zinc-blende ZnSe [F-43m], carbon-on-selenium substitution (CSe), -2 charge state, excluding phonon scattering by free carriers | r2SCAN + T-matrix and Boltzmann transport (remark: this method missed its lab check on dopants that give free carriers; the defect's scattering is probably a little low) | lattice thermal conductivity κL (300 K, 1e17 defects/cm³): 18.2 W m-1 K-1 | kL (300 K, defect conc. 1e18 cm⁻³): 18.1 W m-1 K-1 | 300 K lattice thermal conductivity at a defect density of 1E19 cm-3: 17.4 W m-1 K-1 | κ_latt(300 K) at a defect concentration of 1×10²⁰ cm⁻³: 13.9 W m-1 K-1 | phononic thermal conductivity at 300 K with 1 × 10²¹ defects per cubic centimetre: 7.43 W m-1 K-1
4H-SiC, rhenium-on-carbon substitution (ReC), 4H, Re_C(k), q = +1, 2 unpaired spins, relaxed off-center, no phonon–carrier scattering, orientational average | PBEsol (partly with r2SCAN force constants) + T-matrix and Boltzmann transport (remark: the same calculation in r2SCAN missed its lab check on dopants that give free carriers; the defect's scattering is probably a little low; leaves out scattering by the defect's spin or reorientation; rough, as it's largely extrapolated to long waves; from a small supercell, whose images affect the defect strongly) | phononic thermal conductivity at 300 K with 1 × 10²¹ defects per cubic centimetre: 28.5 W m-1 K-1
C [Fd-3m], Ca on C's site, charge +2, 2 unpaired electrons, no free-carrier scattering | HSE06 (partly with r2SCAN force constants) + T-matrix and Boltzmann transport (remark: the same calculation in r2SCAN missed its lab check on dopants that give free carriers; leaves out scattering by the defect's spin or reorientation; may not be converged in the phonon mesh; rough, as its spin state depends on the k-points) | lattice thermal conductivity κL (300 K, 1e17 defects/cm³): 2590 W m-1 K-1 | kL (300 K, defect conc. 1e18 cm⁻³): 2390 W m-1 K-1 | 300 K lattice thermal conductivity at a defect density of 1E19 cm-3: 1580 W m-1 K-1 | κ_latt(300 K) at a defect concentration of 1×10²⁰ cm⁻³: 504 W m-1 K-1
diamond-cubic Ge, platinum interstitial (Pt_{i}), electrically neutral | PBEsol (partly with r2SCAN force constants) + T-matrix and Boltzmann transport (remark: the same calculation in r2SCAN missed its lab check; from a small supercell, whose images affect the defect strongly; the host's gap nearly or wholly closes in this functional; rough, as an atom is too loosely held to be harmonic; sensitive to a small gap between the defect's levels) | lattice thermal conductivity κL (300 K, 1e17 defects/cm³): 49.6 W m-1 K-1 | kL (300 K, defect conc. 1e18 cm⁻³): 47.5 W m-1 K-1 | 300 K lattice thermal conductivity at a defect density of 1E19 cm-3: 39.4 W m-1 K-1 | κ_latt(300 K) at a defect concentration of 1×10²⁰ cm⁻³: 22.3 W m-1 K-1 | phononic thermal conductivity at 300 K with 1 × 10²¹ defects per cubic centimetre: 8.19 W m-1 K-1
beta-Ga2O3 [C2/m], carbon-on-oxygen substitution (CO), threefold (two tetrahedral Ga neighbors) O site, charge -1, 1 unpaired electron, no free-carrier scattering, 1e20 defects/cm³, axes b < c < a | PBEsol (partly with r2SCAN force constants) + T-matrix and Boltzmann transport (remark: the same calculation in r2SCAN missed its lab check on dopants that give free carriers; the defect's scattering is probably a little low; leaves out scattering by the defect's spin or reorientation) | κL along a at 300 K: 12.1 W m-1 K-1 | b-axis lattice thermal conductivity κ_lat at 300 K: 20.0 W m-1 K-1 | κph (⊥ ab, T = 300 K): 15.8 W m-1 K-1
zinc-blende ZnTe, oxygen-on-tellurium substitution (OTe), neutral, O relaxed off-center, defect concentration 1 × 10²⁰ cm⁻³ | PBEsol (partly with r2SCAN force constants) + T-matrix and Boltzmann transport (remark: the same calculation in r2SCAN missed its lab check) | lattice thermal conductivity κL at 300 K in the mass-only approximation for defect scattering: 17.2 W m-1 K-1 | lattice thermal conductivity at 300 K with defect scattering from force-constant changes only: 7.27 W m-1 K-1
bixbyite In2O3 [Ia-3], lanthanum-on-indium substitution (LaIn), C2 site of the In sublattice, net charge +2, ignoring scattering by free electrons and holes | r2SCAN + T-matrix and Boltzmann transport (remark: this method missed its lab check on dopants that give free carriers; the defect's scattering is probably a little low; rough, as an atom is too loosely held to be harmonic) | lattice thermal conductivity κL (300 K, 1e17 defects/cm³): 13.4 W m-1 K-1 | kL (300 K, defect conc. 1e18 cm⁻³): 13.2 W m-1 K-1 | 300 K lattice thermal conductivity at a defect density of 1E19 cm-3: 11.6 W m-1 K-1 | κ_latt(300 K) at a defect concentration of 1×10²⁰ cm⁻³: 7.29 W m-1 K-1
zinc-blende AlAs [F-43m], Cr on Al's site, charge -1, 4 unpaired electrons, no free-carrier scattering, 1e20 defects/cm³ | r2SCAN + T-matrix and Boltzmann transport (remark: this method missed its lab check on dopants that give free carriers; the defect's scattering is probably a little low; leaves out scattering by the defect's spin or reorientation) | lattice thermal conductivity at 300 K with defect scattering from force-constant changes only: 23.2 W m-1 K-1